Calculated properties

Si dangling bond (backed by three O) with added H near the interface of SiO2 on Si0.5Ge0.5(001) strained to Si, d_int = 3.2 Å (in a-SiO₂, from interface #2) by HSE06 (remark: one site in one model) → net spin moment (charge state 0) 0.00 μB
N on Si's site with added H near the interface of pseudomorphic Si0.75Ge0.25 on Si(001), 7.2 Å from interface 1 on the Si side by HSE06 (remark: one site in one model) → net spin moment (charge state 0) 0.00 μB